Computed values

Calculations on HfTi3O8 (space group C222) (-2% biaxial strain in the (001) plane) with GGA-PBEsol yield a maximum distance from Ti to its first-shell neighbors of 2.026 angstrom and an ε$_{zz}$ (z normal to the (001) plane) of 2.288 %.